First-principles data

At the r2SCAN meta-GGA level, SrCa$_5$Se$_6$ [C2/m, No. 12] shows a hole mass (harmonic mean over directions) of 0.436 m_e. At the EV93 level, Ba2AuN [R-3m] (remark: doubtful) shows a hole mass (harmonic mean over directions) of 0.566 m_e.